Computed values

Crystal, Method, Remark, Result
SrO(100) (Fm-3m)/SnTe(100) (Fm-3m), r²SCAN+rVV10, -, interface separation energy 0.579 J/m^2; minimum atom–atom distance between film and substrate 2.07 Å; interfacial dipole energy -1.46 eV
Au(111) coating on YAlO₃(100), r²SCAN+rVV10, this method failed a lab check: a work of adhesion's change between two substrates, work of interfacial separation per unit area 0.980 J/m^2; W_ad (capped at 2γ_metal) 0.976 J/m^2; angle of contact 102 deg
"SrHfO₃(001) (Pnma)/Ge(110) (Fd-3m), coincidence cell 2", r²SCAN+rVV10, -, interface separation energy 1.33 J/m^2; minimum atom–atom distance between film and substrate 1.91 Å; interfacial dipole energy -1.78 eV
Ni₂In₃(0001) (P-3m1)/Cu(111) (Fm-3m), r²SCAN+rVV10, -, interface separation energy 2.27 J/m^2; minimum atom–atom distance between film and substrate 2.56 Å; contact potential difference -0.598 eV